Computed values

Se substituting for Cl (site 2 of 4) in KFeCl4 (P21/c) (1 in 16) was studied in DFT (PBEsol), where its substitution energy equals 2.25 eV.
P_{Ge} in ordered Ge0.25Si0.75 (Fmm2, no. 42) (on 1 of 8 sublattice sites) was studied in MACE-MPA-0 (machine-learned potential), where its substitution energy equals -0.17 eV.